DFT results

With r²SCAN, we obtain for monoclinic In2MoO5 in Cc a volume of 12 Å³ per atom. Calculations on Ge3SiTe5 in P-3 with r²SCAN yield a formation energy of -0.1 eV per atom. Calculations on rhombohedral Ti2CO in R-3m with r²SCAN yield a bulk modulus of 239 GPa. Calculations on tetragonal Mg3TiSe5 in P-4m2 with r2SCAN+rVV10 yield a formation energy of -1.2 eV per atom. With r2SCAN+rVV10, we obtain for orthorhombic Ru2SiO7 in C2221 a volume of 11 Å³ per atom. With r²SCAN, we obtain for triclinic Na4SrLa3Ta2V6O24 in P1 a formation energy of -3.0 eV per atom. Calculations on orthorhombic Cs2Co2O5 in Cmcm with HSE yield a theoretical band gap of 2.9 eV. Calculations on monoclinic SrBiCdFeO6 in P21 (start: r²SCAN) with spin-polarised G0W0@r2SCAN yield a margin from the conduction edge up to the lowest empty d level by G0W0 from r2SCAN of 0.36 eV. Calculations on the (061) orthorhombic YFeSi2 surface in Cmcm (NM calculation) with GGA-PBEsol yield a surface energy of 1.7 J/m². Calculations on ScSb3S6 in C2/m with r2SCAN+rVV10 yield an energy above competing phases of 5 meV/atom and a cohesive energy of 3.89 eV/atom. With r²SCAN, we obtain for triclinic Cu2ZrGeO6 in P1 a density of 6.11 g/cm³ and a cohesive energy of 5.28 eV/atom. Calculations on trigonal Mg3Rh2H12 in P-3 with HSE yield a theoretical band gap of 3.3 eV.